First-principles data

Within r2SCAN, Mg5SrBa6 (Immm) is found to have a σ_abs/V for a small spherical nanoparticle in water at λ = 400–700 nm of 32 μm²/μm³ and a σ_abs/V for a small spherical nanoparticle in water at λ = 700–1350 nm of 9.0 μm²/μm³. Within r2SCAN, Zn2Au4Sc3 (C2/m) is found to have a σ_abs/V for a small spherical nanoparticle in water at λ = 400–700 nm of 19 μm²/μm³ and a σ_abs/V for a small spherical nanoparticle in water at λ = 700–1350 nm of 6.2 μm²/μm³. Within r2SCAN, IrNiY2Si4 (Amm2) is found to have a σ_abs/V for a small spherical nanoparticle in water at λ = 400–700 nm of 18 μm²/μm³ and a σ_abs/V for a small spherical nanoparticle in water at λ = 700–1350 nm of 7.4 μm²/μm³. RuZr6Te2 (P-62m) was studied in r2SCAN, where its σ_abs/V for a small spherical nanoparticle in water at λ = 400–700 nm equals 14 μm²/μm³ and its σ_abs/V for a small spherical nanoparticle in water at λ = 700–1350 nm equals 4.2 μm²/μm³. Sr2Pt3AgSb4 (P-4m2) was studied in r2SCAN, where its σ_abs/V for a small spherical nanoparticle in water at λ = 400–700 nm equals 22 μm²/μm³ and its σ_abs/V for a small spherical nanoparticle in water at λ = 700–1350 nm equals 7.0 μm²/μm³. Within r2SCAN, GaCu6Ba2Si (R-3m) is found to have a σ_abs/V for a small spherical nanoparticle in water at λ = 400–700 nm of 25 μm²/μm³ and a σ_abs/V for a small spherical nanoparticle in water at λ = 700–1350 nm of 6.0 μm²/μm³. Within r2SCAN, SnGaCuRhLa (P4/nmm) is found to have a σ_abs/V for a small spherical nanoparticle in water at λ = 400–700 nm of 21 μm²/μm³ and a σ_abs/V for a small spherical nanoparticle in water at λ = 700–1350 nm of 5.5 μm²/μm³. Y2SeS (R3m) was studied in r2SCAN, where its σ_abs/V for a small spherical nanoparticle in water at λ = 400–700 nm equals 34 μm²/μm³ and its σ_abs/V for a small spherical nanoparticle in water at λ = 700–1350 nm equals 5.8 μm²/μm³. AuPtLa2 (P21/m) was studied in r2SCAN, where its σ_abs/V for a small spherical nanoparticle in water at λ = 400–700 nm equals 23 μm²/μm³ and its σ_abs/V for a small spherical nanoparticle in water at λ = 700–1350 nm equals 7.2 μm²/μm³. Within r2SCAN, YCu2Ge2 (P4/nmm) is found to have a σ_abs/V for a small spherical nanoparticle in water at λ = 400–700 nm of 15 μm²/μm³ and a σ_abs/V for a small spherical nanoparticle in water at λ = 700–1350 nm of 6.9 μm²/μm³. Within r2SCAN, Y3Ag4Zn2 (C2/m) is found to have a σ_abs/V for a small spherical nanoparticle in water at λ = 400–700 nm of 34 μm²/μm³ and a σ_abs/V for a small spherical nanoparticle in water at λ = 700–1350 nm of 4.0 μm²/μm³. ZnPtPdLa (R3m) was studied in r2SCAN, where its σ_abs/V for a small spherical nanoparticle in water at λ = 400–700 nm equals 17 μm²/μm³ and its σ_abs/V for a small spherical nanoparticle in water at λ = 700–1350 nm equals 5.7 μm²/μm³. IrNiCrV (Pmmm) was studied in r2SCAN, where its σ_abs/V for a small spherical nanoparticle in water at λ = 400–700 nm equals 7.6 μm²/μm³ and its σ_abs/V for a small spherical nanoparticle in water at λ = 700–1350 nm equals 3.4 μm²/μm³. SrPdGe (P213) was studied in r2SCAN, where its σ_abs/V for a small spherical nanoparticle in water at λ = 400–700 nm equals 20 μm²/μm³ and its σ_abs/V for a small spherical nanoparticle in water at λ = 700–1350 nm equals 6.8 μm²/μm³. BiIn2Mg (P4/mmm) was studied in r²SCAN+rVV10, where its σ_abs/V for a small spherical nanoparticle in water at λ = 400–700 nm equals 8.6 μm²/μm³ and its σ_abs/V for a small spherical nanoparticle in water at λ = 700–1350 nm equals 2.7 μm²/μm³. In2Mg2LaCa (P-3m1) was studied in r2SCAN, where its σ_abs/V for a small spherical nanoparticle in water at λ = 400–700 nm equals 21 μm²/μm³ and its σ_abs/V for a small spherical nanoparticle in water at λ = 700–1350 nm equals 6.1 μm²/μm³.